amorphous SiO2 with 4.1 OH per 100 Å² of surface, MoCl5 adsorbed on a full inhibitor layer of HCOOH (bound by HCOOH + OH* → CHO2* + H2O; 4.1 per nm²), lateral cell area: 1.45 nm² by transition-state theory on rev-vdW-DF2//r²SCAN+rVV10 (remark: not checked against measurements; one patch of a glass that a learned potential made; the slab has a lower form; with estimated vibrations) -> Arrhenius parameter Ea of molecular desorption at 400 °C 0.75 eV, decadic logarithm of the molecular desorption rate constant in s⁻¹ at 250 °C 10.3, decadic logarithm of the molecular desorption rate constant in s⁻¹ at 400 °C 12.0, decadic logarithm of the molecular desorption rate constant in s⁻¹ at 550 °C 13.0